Sr2Ag3AuAl4 [P-4m2] by r2SCAN => electron occupation of the 4d subshell per silver atom 9.8, band center ε_4d − EF of occupied Ag states -5.50 eV, electron occupation of the 5d subshell per gold atom 9.6, band center ε_5d − EF of occupied Au states -5.23 eV, electron occupation of the 3p subshell per aluminum atom 2.6, band center ε_3p − EF of occupied Al states -2.49 eV
Y2RuGaC [P4/mmm] by r2SCAN => electron occupation of the 4d subshell per yttrium atom 2.0, band center ε_4d − EF of occupied Y states -2.68 eV, electron occupation of the 4d subshell per ruthenium atom 7.0, band center ε_4d − EF of occupied Ru states -2.61 eV, electron occupation of the 4s subshell per gallium atom 1.2, band center ε_4s − EF of occupied Ga states -6.52 eV
C12H17FN2O3 [P-1] by r2SCAN+rVV10 => electron occupation of the 2p subshell per carbon atom 2.7, occupied C 2p band center relative to the valence band maximum -4.24 eV, electron occupation of the 1s subshell per hydrogen atom 0.7, occupied H 1s band center relative to the valence band maximum -4.19 eV, electron occupation of the 2p subshell per oxygen atom 4.6, occupied O 2p band center relative to the valence band maximum -3.15 eV
C12H9BrCl2N2O4 [P-1] by r2SCAN+rVV10 => electron occupation of the 2p subshell per carbon atom 2.5, occupied C 2p band center relative to the valence band maximum -5.28 eV, electron occupation of the 1s subshell per hydrogen atom 0.6, occupied H 1s band center relative to the valence band maximum -5.77 eV, electron occupation of the 2p subshell per oxygen atom 4.4, occupied O 2p band center relative to the valence band maximum -3.97 eV
SrMg3Au3 [P63/m] by r2SCAN => electron occupation of the 5d subshell per gold atom 9.8, band center ε_5d − EF of occupied Au states -4.87 eV
WRuIr6 [P4/mmm] by r2SCAN => electron occupation of the 5d subshell per tungsten atom 4.8, band center ε_5d − EF of occupied W states -3.94 eV, electron occupation of the 4d subshell per ruthenium atom 7.2, band center ε_4d − EF of occupied Ru states -3.12 eV, electron occupation of the 5d subshell per iridium atom 7.8, band center ε_5d − EF of occupied Ir states -3.98 eV
Rb2LiMnCl5 [Cmc21] by r2SCAN+U+rVV10 => electron occupation of the 4p subshell per rubidium atom 6.0, occupied Rb 4p band center relative to the valence band maximum -8.83 eV, electron occupation of the 3d subshell per manganese atom 5.2, occupied Mn 3d band center relative to the valence band maximum -2.79 eV, electron occupation of the 3p subshell per chlorine atom 5.7, occupied Cl 3p band center relative to the valence band maximum -1.76 eV
Sr4Zn3Al [Pmm2] by r2SCAN => electron occupation of the 3d subshell per zinc atom 10, band center ε_3d − EF of occupied Zn states -7.29 eV, electron occupation of the 3p subshell per aluminum atom 3.5, band center ε_3p − EF of occupied Al states -1.36 eV
Tl2HgNpBr8 [P2/m] by r2SCAN+U => electron occupation of the 5f subshell per neptunium atom 3.8, occupied Np 5f band center relative to the valence band maximum -1.28 eV, electron occupation of the 4p subshell per bromine atom 5.3, occupied Br 4p band center relative to the valence band maximum -1.52 eV
CaMg14CoO16 [Pmmm] by r2SCAN+U => electron occupation of the 3d subshell per cobalt atom 7.2, occupied Co 3d band center relative to the valence band maximum -2.40 eV, electron occupation of the 2p subshell per oxygen atom 5.5, occupied O 2p band center relative to the valence band maximum -2.88 eV
Na3MnZr2Se6 [C2/m] by r2SCAN => electron occupation of the 3d subshell per manganese atom 5.3, band center ε_3d − EF of occupied Mn states -3.90 eV, electron occupation of the 4d subshell per zirconium atom 2.7, electron occupation of the 4p subshell per selenium atom 4.9, band center ε_4p − EF of occupied Se states -3.89 eV
La4IrGe [P21/m] by r2SCAN => electron occupation of the 5d subshell per lanthanum atom 2.1, band center ε_5d − EF of occupied La states -1.77 eV, electron occupation of the 4f subshell per lanthanum atom 0.2, band center ε_4f − EF of occupied La states -1.69 eV, electron occupation of the 5d subshell per iridium atom 7.9, band center ε_5d − EF of occupied Ir states -2.82 eV
Sr3Te4O11 [P-1] by r2SCAN => electron occupation of the 5s subshell per tellurium atom 1.3, occupied Te 5s band center relative to the valence band maximum -8.05 eV, electron occupation of the 5p subshell per tellurium atom 2.0, occupied Te 5p band center relative to the valence band maximum -3.95 eV, electron occupation of the 2p subshell per oxygen atom 5.1, occupied O 2p band center relative to the valence band maximum -2.21 eV
BaRu2Ga2B [P4/mmm] by r2SCAN => electron occupation of the 5p subshell per barium atom 5.9, band center ε_5p − EF of occupied Ba states -13.32 eV, electron occupation of the 4d subshell per ruthenium atom 7.4, band center ε_4d − EF of occupied Ru states -2.49 eV, electron occupation of the 4s subshell per gallium atom 1.3, band center ε_4s − EF of occupied Ga states -6.38 eV
Ba2HfP2N6 [R-3m] by r2SCAN => electron occupation of the 2p subshell per nitrogen atom 4.3, occupied N 2p band center relative to the valence band maximum -3.19 eV
ordered Mg0.75Hg0.25 [P63/mmc] by r2SCAN => electron occupation of the 5d subshell per mercury atom 9.9, band center ε_5d − EF of occupied Hg states -8.35 eV
C5H18Cl3N5O3RuS [P21] by r2SCAN+rVV10 => electron occupation of the 3p subshell per chlorine atom 5.5, occupied Cl 3p band center relative to the valence band maximum -2.18 eV
Rh5GaSn2 [Pbam] by r2SCAN => electron occupation of the 4d subshell per rhodium atom 8.4, band center ε_4d − EF of occupied Rh states -2.53 eV, electron occupation of the 4s subshell per gallium atom 1.1, band center ε_4s − EF of occupied Ga states -7.31 eV, electron occupation of the 4p subshell per gallium atom 2.1, band center ε_4p − EF of occupied Ga states -3.82 eV
SrAu2In5 [Immm] by r2SCAN => electron occupation of the 5d subshell per gold atom 9.6, band center ε_5d − EF of occupied Au states -5.24 eV, electron occupation of the 5s subshell per indium atom 1.2, band center ε_5s − EF of occupied In states -5.63 eV, electron occupation of the 5p subshell per indium atom 2.2, band center ε_5p − EF of occupied In states -3.54 eV
Ni3Fe(PO4)4 [Pm] by r2SCAN+U => electron occupation of the 2p subshell per oxygen atom 5.0, band center ε_2p − EF of occupied O states -3.26 eV
Ti3Co4In [R-3m] by r2SCAN => electron occupation of the 3d subshell per titanium atom 2.9, band center ε_3d − EF of occupied Ti states -2.24 eV, electron occupation of the 3d subshell per cobalt atom 7.8, band center ε_3d − EF of occupied Co states -2.26 eV, electron occupation of the 5s subshell per indium atom 1.2, band center ε_5s − EF of occupied In states -6.81 eV
Co5Ni4Pt [P1] by r2SCAN => electron occupation of the 3d subshell per cobalt atom 7.7, band center ε_3d − EF of occupied Co states -2.88 eV, electron occupation of the 3d subshell per nickel atom 8.8, band center ε_3d − EF of occupied Ni states -2.31 eV, electron occupation of the 5d subshell per platinum atom 9.0, band center ε_5d − EF of occupied Pt states -4.36 eV
BaCa6O(PO4)4 [R-3m] by r2SCAN => electron occupation of the 5p subshell per barium atom 5.9, occupied Ba 5p band center relative to the valence band maximum -11.01 eV, electron occupation of the 3p subshell per phosphorus atom 1.0, occupied P 3p band center relative to the valence band maximum -5.61 eV, electron occupation of the 2p subshell per oxygen atom 5.2, occupied O 2p band center relative to the valence band maximum -3.19 eV
Mg4Pt5Sb4 [R3m] by r2SCAN => electron occupation of the 5d subshell per platinum atom 9.3, band center ε_5d − EF of occupied Pt states -3.63 eV, electron occupation of the 5s subshell per antimony atom 1.7, band center ε_5s − EF of occupied Sb states -9.96 eV, electron occupation of the 5p subshell per antimony atom 3.8, band center ε_5p − EF of occupied Sb states -4.00 eV
LaMg2Ag2Sn2 [R-3m] by r2SCAN => electron occupation of the 5d subshell per lanthanum atom 2.3, band center ε_5d − EF of occupied La states -2.13 eV, electron occupation of the 4f subshell per lanthanum atom 0.1, band center ε_4f − EF of occupied La states -1.37 eV, electron occupation of the 4d subshell per silver atom 9.8, band center ε_4d − EF of occupied Ag states -5.44 eV
Na3PaTi2S6 [C2/m] by r2SCAN => electron occupation of the 6d subshell per protactinium atom 2.7, electron occupation of the 5f subshell per protactinium atom 1.7, occupied Pa 5f band center relative to the valence band maximum -2.01 eV, electron occupation of the 3d subshell per titanium atom 2.7, occupied Ti 3d band center relative to the valence band maximum -2.00 eV, electron occupation of the 3p subshell per sulfur atom 4.8
ZnGa2 [I4/mmm] by r2SCAN => electron occupation of the 3d subshell per zinc atom 10, band center ε_3d − EF of occupied Zn states -7.79 eV, electron occupation of the 4s subshell per gallium atom 1.3, band center ε_4s − EF of occupied Ga states -5.57 eV, electron occupation of the 4p subshell per gallium atom 2.2, band center ε_4p − EF of occupied Ga states -4.42 eV
Pt5Ge2 [C2/c] by r2SCAN => electron occupation of the 5d subshell per platinum atom 9.0, band center ε_5d − EF of occupied Pt states -3.50 eV, electron occupation of the 4s subshell per germanium atom 1.4, band center ε_4s − EF of occupied Ge states -9.78 eV, electron occupation of the 4p subshell per germanium atom 2.7, band center ε_4p − EF of occupied Ge states -4.99 eV
Pr(SO4)Cl [P21/c] by r2SCAN => electron occupation of the 2p subshell per oxygen atom 4.8, occupied O 2p band center relative to the valence band maximum -2.96 eV
Na3In3TeS8 [R-3m] by r2SCAN => electron occupation of the 5s subshell per indium atom 0.9, occupied In 5s band center relative to the valence band maximum -6.33 eV, electron occupation of the 5p subshell per indium atom 1.6, electron occupation of the 5s subshell per tellurium atom 2.0, occupied Te 5s band center relative to the valence band maximum -10.85 eV, electron occupation of the 5p subshell per tellurium atom 3.0
Sc5Ir2Ga5 [Immm] by r2SCAN => electron occupation of the 4p subshell per gallium atom 2.5, band center ε_4p − EF of occupied Ga states -3.05 eV
DyRhBi [P-62m] by r2SCAN => electron occupation of the 6p subshell per bismuth atom 3.4, band center ε_6p − EF of occupied Bi states -3.58 eV